compound; symmetry; case; theory; result
ordered Sn0.125Ge0.125Si0.75; P-42m, no. 111; In-for-Ge substitution (In(Ge)), 1 out of 4; DFT (PBE); "lattice constant a 5.655 Å; lattice constant c 5.711 Å; mean distance from the doped site to its 4 nearest neighbours 2.582 Å; change in volume per atom 1.385 %"
SnSi11; Cm, no. 8; -; r2SCAN meta-GGA; "lattice constant a 10.82 Å; lattice constant b 3.895 Å; lattice constant c 13.07 Å"
Cd6SSe5; R3, no. 146; In-for-Cd substitution (In(Cd)) (site 1 of 4), 1 out of 12; r2SCAN meta-GGA; "lattice constant a 7.509 Å; lattice constant c 21.15 Å; mean distance from the doped site to its 4 nearest neighbours 2.672 Å; change in volume per atom 1.554 %"
PtPdSi; C2/m, no. 12; In-for-Pd substitution (In(Pd)), 1 out of 8; DFT (PBEsol); "lattice constant a 6.994 Å; lattice constant b 4.031 Å; lattice constant c 7.029 Å; mean distance from the doped site to its 10 nearest neighbours 2.745 Å; change in volume per atom 2.459 %"